Simulation summary

Crystal, Space group, Case, experiment, Theory, Remark, Result
Bi2 Cl2 S1 Se1, P3m1, "Sb at the Bi position (SbBi) (next to 3 Cl and 3 Se), site fraction 1/8", -, optB88-vdW, -, theoretical widest gap near the Fermi level 1.376 eV; theoretical gap between filled and empty levels 1.376 eV
ordered In0.25Ga0.75Se, P2/m, -, -, rVV10, -, shear modulus (Hill average) 15.38 GPa; Young's modulus (Hill average) 39.35 GPa; Poisson's ratio (Hill average) 0.279
Hf1 In1 Sc2, P4/mmm, "Cd at the Sc position (CdSc), site fraction 1/16", -, GAM, -, density of states within about 0.4 eV of the Fermi level 0.896 states/eV per atom
KNaPH, P3m1, "(11-20) surface, 14.9 Å film", -, PBEsol, -, ionization energy 2.84 eV
Ca1 Pb4 Se4 Te1, I4/m, -, -, r2SCAN, -, volume 30.1 Å³/atom
rock-salt InAs (110) surface, -, thickness t = 12.0 Å, "InAs (F-43m): work function = 4.9 eV (single crystal, (110) face, n-type)", HSE06, -, work function 4.80 eV
C4 Nb1 Ta2 V1, R3m, -, -, PET-MAD-S 1.6 (machine-learned potential), -, volume 10.6 Å³/atom
Hg1 K2 Te2, Ibam, "Bi at the Te position (BiTe), site fraction 1/12", -, optPBE-vdW, doubtful: it includes the strain energy of another functional's geometry, substitution energy 1.64 eV
As1 B2 Ge2 P1 Si2, P-4, -, -, PET-OMat-S (machine-learned potential), -, elastic constant C44 92.14 GPa; highest zone-centre vibration of the computed cell 716.4 cm⁻¹; energy of mixing from BSiGeAs and BSiGeP in the P-4 structure 5.509 meV/atom; Poisson's ratio (Hill average) 0.200; Vickers hardness (empirical estimate) 11.56 GPa; longitudinal speed of sound in a polycrystal 7.089 km/s
Pb4SnSe4Te, Cm, "Al substituting for Pb (site 2 of 4), 1 in 12", -, PBEsol, -, substitution energy 0.41 eV
C3 N4 Nb4 W3, P3m1, "Zr at the W position (ZrW) (site 3 of 3), with 8.33% zirconium", -, r2SCAN, -, lattice constant a 2.950 Å; lattice constant c 20.07 Å; mean distance from the doped site to its 6 nearest neighbours 2.265 Å; change in volume per atom 0.783 %
MgMn2P2O8F2, P1, "neutral F vacancy (next to 2 Mn), 30-atom cell, from the pure elements", -, HSE06, -, formation energy 3.03 eV